Computed values

compound & space group & functional & result \\
\hline
hexagonal SrPd$_{2}$Ag$_{3}$ & P6/mmm & r2SCAN meta-GGA & mean Bader charge on strontium atoms 1.43 e; mean Bader charge on palladium atoms -0.47 e; mean Bader charge on silver atoms -0.16 e \\
monoclinic Sc$_{2}$Cr$_{4}$Ni$_{3}$C$_{3}$ & C2/c & r2SCAN meta-GGA & mean Bader charge on scandium atoms 1.65 e; mean Bader charge on chromium atoms 0.96 e; mean Bader charge on nickel atoms -0.79 e; mean Bader charge on carbon atoms -1.58 e \\
SnSb2O3Br2 & P21/m & r²SCAN+rVV10 & mean Bader charge on tin atoms 1.33 e; mean Bader charge on antimony atoms 1.89 e; mean Bader charge on oxygen atoms -1.29 e; mean Bader charge on bromine atoms -0.62 e \\
tetragonal LaAg$_{4}$Al$_{8}$ & I4/mmm & r2SCAN meta-GGA & mean Bader charge on lanthanum atoms 1.29 e; mean Bader charge on silver atoms -1.32 e; mean Bader charge on aluminum atoms 0.50 e \\
orthorhombic Ba$_{2}$La$_{3}$Cu$_{2}$CmO$_{10}$ & Amm2 & r²SCAN+U & mean Bader charge on barium atoms 1.55 e; mean Bader charge on lanthanum atoms 2.07 e; mean Bader charge on copper atoms 1.01 e; mean net Bader charge per curium atom 2.06 e; mean Bader charge on oxygen atoms -1.34 e \\
monoclinic Ca$_{2}$Pd$_{3}$Ge$_{2}$ & C2/m & r2SCAN meta-GGA & mean Bader charge on calcium atoms 1.40 e; mean Bader charge on palladium atoms -0.70 e; mean Bader charge on germanium atoms -0.34 e \\
tetragonal MoRu$_{4}$Al$_{3}$ & P4/mmm & r2SCAN meta-GGA & mean Bader charge on molybdenum atoms 0.88 e; mean Bader charge on ruthenium atoms -1.74 e; mean Bader charge on aluminum atoms 2.03 e \\
orthorhombic RhPd$_{3}$Zn$_{4}$ & Pmmm & r2SCAN meta-GGA & mean Bader charge on rhodium atoms -0.54 e; mean Bader charge on palladium atoms -0.46 e; mean Bader charge on zinc atoms 0.48 e \\
orthorhombic TaNbMnB$_{4}$ & Imm2 & r2SCAN meta-GGA & mean Bader charge on tantalum atoms 1.30 e; mean Bader charge on niobium atoms 1.47 e; mean Bader charge on manganese atoms 0.63 e; mean Bader charge on boron atoms -0.85 e \\
tetragonal Sr$_{3}$ScIn$_{4}$ & P4/mmm & r2SCAN meta-GGA & mean Bader charge on strontium atoms 1.26 e; mean Bader charge on scandium atoms 1.37 e; mean Bader charge on indium atoms -1.29 e \\
monoclinic La$_{5}$YBi$_{6}$ & C2/m & r²SCAN+rVV10 & mean Bader charge on lanthanum atoms 1.55 e; mean Bader charge on yttrium atoms 1.72 e; mean Bader charge on bismuth atoms -1.58 e \\
MgIn6Cl8 & R-3 & r²SCAN+rVV10 & mean Bader charge on magnesium atoms 1.74 e; mean Bader charge on indium atoms 0.75 e; mean Bader charge on chlorine atoms -0.78 e \\
tetragonal La$_{2}$Pd$_{3}$Ga$_{4}$Ge & P$\bar{4}$m2 & r2SCAN meta-GGA & mean Bader charge on lanthanum atoms 1.58 e; mean Bader charge on palladium atoms -1.01 e; mean Bader charge on gallium atoms 0.10 e; mean Bader charge on germanium atoms -0.52 e \\
monoclinic C$_{7}$H$_{7}$BrO & P2$_{1}$ & r²SCAN+rVV10 & mean Bader charge on carbon atoms 0.04 e; mean Bader charge on hydrogen atoms 0.14 e; mean Bader charge on oxygen atoms -1.19 e; mean Bader charge on bromine atoms -0.10 e \\
hexagonal Y$_{2}$CSe & P6$_{3}$/mmc & r2SCAN meta-GGA & mean Bader charge on yttrium atoms 1.86 e; mean Bader charge on carbon atoms -2.30 e; mean Bader charge on selenium atoms -1.41 e \\
tetragonal La$_{2}$TaRh$_{3}$As$_{4}$ & P$\bar{4}$m2 & r2SCAN meta-GGA & mean Bader charge on lanthanum atoms 1.57 e; mean Bader charge on tantalum atoms 1.08 e; mean Bader charge on rhodium atoms -0.63 e; mean Bader charge on arsenic atoms -0.58 e \\
orthorhombic Zr$_{6}$IrZn$_{5}$ & Cmmm & r2SCAN meta-GGA & mean Bader charge on zirconium atoms 1.25 e; mean Bader charge on iridium atoms -2.38 e; mean Bader charge on zinc atoms -1.02 e \\
Pt3Si4 & C2/m & r2SCAN meta-GGA & mean Bader charge on platinum atoms -1.53 e; mean Bader charge on silicon atoms 1.15 e \\
tetragonal BaLaMgRuO$_{6}$ & I$\bar{4}$ & r2SCAN meta-GGA & mean Bader charge on barium atoms 1.57 e; mean Bader charge on lanthanum atoms 2.17 e; mean Bader charge on magnesium atoms 1.76 e; mean Bader charge on ruthenium atoms 2.09 e; mean Bader charge on oxygen atoms -1.26 e \\
triclinic C$_{7}$H$_{7}$Cl$_{2}$CuNO & P$\bar{1}$ & r²SCAN+rVV10 & mean Bader charge on nitrogen atoms -1.31 e; mean Bader charge on hydrogen atoms 0.11 e; mean Bader charge on copper atoms 1.07 e; mean Bader charge on carbon atoms 0.27 e; mean Bader charge on oxygen atoms -1.17 e; mean Bader charge on chlorine atoms -0.62 e \\
C7H9N2O4P & P-1 & r²SCAN+rVV10 & mean Bader charge on carbon atoms 0.20 e; mean Bader charge on hydrogen atoms 0.37 e; mean Bader charge on phosphorus atoms 3.87 e; mean Bader charge on oxygen atoms -1.51 e; mean Bader charge on nitrogen atoms -1.27 e \\
Ba2Cu2ZrS5 & C2/m & r2SCAN meta-GGA & mean Bader charge on barium atoms 1.48 e; mean Bader charge on copper atoms 0.48 e; mean Bader charge on zirconium atoms 2.15 e; mean Bader charge on sulfur atoms -1.21 e \\
monoclinic FrSeO$_{2}$Cl & P2$_{1}$/m & r²SCAN+rVV10 & mean Bader charge on francium atoms 0.92 e; mean Bader charge on selenium atoms 1.85 e; mean Bader charge on chlorine atoms -0.59 e; mean Bader charge on oxygen atoms -1.09 e \\
orthorhombic CaAuAl$_{4}$ & Cmcm & r2SCAN meta-GGA & mean Bader charge on calcium atoms 1.31 e; mean Bader charge on gold atoms -3.64 e; mean Bader charge on aluminum atoms 0.58 e \\